Computed values

compound	symmetry	case	theory	remark	result
Al2Cu2Ni	R3m, rhombohedral	-	EAM (force field)	doubtful: it relaxed to a cell whose proportions differ from the given one's by over 8%; without LO-TO splitting	maximum zone-center phonon frequency (no LO-TO splitting) 277 cm^-1
Na2O2Pt	Immm, orthorhombic	uniaxial [001] strain of +0.5%	r²SCAN	-	total (electronic + ionic) dielectric constant 8
La	Im-3m, cubic	under 2 GPa pressure	SCAN	-	near-Fermi-level density of states (DOS, window half-width ≈ 0.2 eV) 2.635 states/eV per atom; mean Fermi speed 3.178 10⁵ m/s
B2Mn5Ta3	P4/mbm, tetragonal	-	GGA-PBE	-	atomic volume 12 Å³ per atom
GeO3Ti	P4mm, tetragonal	-	B3PW91	-	calculated minimum vertical band gap 4.309 eV
BiNbS2Se2	-	nanosheet, biaxial in-plane strain ε = +1.5%	revPBE	doubtful	IP 5.8 eV
HfWV2Si4	Pm	-	PET-OMat-S (machine-learned potential)	-	shear modulus (VRH average) 91.66 GPa; VRH Young's modulus 234.5 GPa; Voigt-Reuss-Hill Poisson ratio ν_VRH 0.279; longitudinal sound velocity v_l (polycrystalline) 6.034 km/s; transverse elastic wave velocity in the polycrystal 3.339 km/s; elastic Debye temperature θ_D 453.6 K
Rb2TiCl4Br2	Imm2	-	GGA-PBEsol	-	ΔE_f -1.8 eV/atom